Ni2Si3 (space group P63/mmc) (with the lattice vectors of Pt2Si3) was studied in PET-OMat-S (machine-learned potential) (remark: without LO-TO splitting), where its maximum zone-center phonon frequency (no LO-TO splitting) equals 256 cm⁻¹.
YRhH6 (space group R-3m) was studied in DFT-PBEsol, where its direction-averaged hole mass mh (harmonic mean) equals 0.224 m_0.